formula & space group & case & functional & result \\
\hline
In$_{3}$GaPSb$_{3}$ & #160 & at 1 GPa & DFT (PBEsol) & electronic density of states near the Fermi level (within about 0.2 eV) 0.044 states/eV per atom \\
VIr$_{2}$Zn intermetallic & #123 & at 2 GPa & DFT (PBEsol) & electronic density of states near the Fermi level (within about 0.2 eV) 0.744 states/eV per atom; avg. Fermi velocity v$_{F}$ 5.092 10⁵ m/s \\